First-principles data

Q: What does r²SCAN+rVV10 give for an unsupported (0001) nanosheet of 7 cation layers taken from the wurtzite polymorph of GaN (P6_3mc) (2×2 cell, 3 OH⁻ on the positive face and 3 H⁺ on the negative face, 1 In substituting Ga per 35 Å² cell, dopants in the outermost cation layer of the negative face) (remark: not checked against measurements)?
A: The solution energy (taking up wurtzite InN and giving off wurtzite GaN) is 0.526 eV per In.

Q: What does HSE06 ΔSCF on r²SCAN geometries give for an O atom (neighbours Ga at 1.85 Å (which has 4 O), Ga at 1.94 Å (5 O), Zn at 2.08 Å (4 O); 2.45 Å from the defect) at interstitial H (charge -1; as H on metal; nearest metals Ga at 1.6 Å, Zn at 1.9 Å, Ga at 3.0 Å, Ga at 3.2 Å and Ga at 3.2 Å) in amorphous Ga-Zn-O with Ga:Zn = 5:1 (remark: not checked against measurements; a learned potential made the glass; usually not the lowest form at this charge; without the cell's charged background, about 0.2 eV higher per unit of positive charge)?
A: The ΔE_B(O 1s) with respect to the pristine-film O average is -0.64 eV.

Q: What does r2SCAN give for an O atom (bonded to 1 Ga and 2 Zn; 3.98 Å from the defect) at an O vacancy (charge 0; the missing O was bonded to 2 Ga and 1 Zn; nearest metals Ga at 1.5 Å, Ga at 1.7 Å, Ga at 3.5 Å, Ga at 3.6 Å and Zn at 3.6 Å) in amorphous Ga-Zn-O with Ga:Zn = 1:1 (remark: such values missed their lab check; a learned potential made the glass; includes a lasting rearrangement of the glass)?
A: The electric quadrupole coupling constant C_Q of the O-17 nucleus is 5.28 MHz and the quadrupolar asymmetry parameter η_Q is 0.57.

Task: estimate the HSE06 result for an N dangling bond (backed by two Si) near the interface of Si2N2O on Si(001) (3.2 Å into the amorphous Si2N2O from interface 2, total charge 0, reaction: N• + H2 → N-H + H) (remark: one path at one site in one model; only one step of a longer route, starting from an intermediate; not checked against measurements).
Answer: reverse barrier 0.92 eV

Task: estimate the PBEsol ΔSCF on r²SCAN+rVV10 geometries result for a C atom (in a molecule with no bond to the surface; bonded to 3 H and O; one of 3 alike) of intact adsorbed Si(nPr)(OMe)3 on α-cristobalite SiO2(101) surface with 4.9 single silanol groups per nm² (0.61 nm⁻² coverage) (remark: not checked against measurements).
Answer: core-level C 1s binding-energy shift (relative to C bonded to 3 H and O in gaseous Si(nPr)(OMe)3, a mean over 3 such atoms) 0.23 eV

Q: What does r²SCAN on HSE06 geometries give for an Au substitutional adjacent to the vanadium interstitial in diamond cubic silicon [Fd-3m] (charge -1, spin 3/2, about C3v symmetry, nucleus: Au with 4 Si at 2.31 to 2.46 Å and 1 V at 2.61 Å, part of the defect, 2.61 Å from the atom with the most spin) (remark: sensitive to the k-mesh)?
A: The Voronoi spin population of the atom is -0.052 electrons.

Q: What does ωB97M-V/SMD//B3LYP-D4 give for the first intermediate in the aqueous cleavage of the Sn-O bond of SnF3-OSn(OH)3 (a cluster model of SnO2) by HF2⁻ (3 further explicit waters, etchant at 1 mol/L, a path on which the metal first binds the new group; at this point: with the bond whole and a new group other than water on the metal)?
A: The Sn(central)–O(leaving) Wiberg index is 0.40, the IAO charge on the central Sn atom is 2.10 e and the partial charge on the leaving oxygen from intrinsic atomic orbital analysis is -0.85 e.

Q: What does r²SCAN molecular dynamics give for the recoil ejection of Mo from the surface of initially clean Mo(100) with 10.1 S atoms added per nm² (Mo kicked along the outward surface normal with 11.1 eV, bonded by 9 Mo-Mo and 4 Mo-S bonds, 1.56 Å beneath the topmost atom, 0.79 nm² supercell, T = 0 K, single trajectory)?
A: The restoring force on the molybdenum atom at t = 12.8 fs is 5.22 eV/Å, the restoring force on the molybdenum atom at t = 23.74 fs is 4.05 eV/Å, the restoring force on the molybdenum atom at t = 38.67 fs is 1.42 eV/Å, the restoring force on the molybdenum atom at t = 52.04 fs is 1.71 eV/Å, the restoring force on the molybdenum atom at t = 69.43 fs is 1.84 eV/Å and the restoring force on the molybdenum atom at t = 88.99 fs is 1.67 eV/Å.